Computed values

According to r2SCAN+rVV10 with HSE06 band edges, tetragonal Ta3B2 (110) on top of cubic CaO (100) (remark: this method failed a lab check: a barrier's change between two metals on one substrate) has a φBn of 1.28 eV and a φBp of 4.03 eV.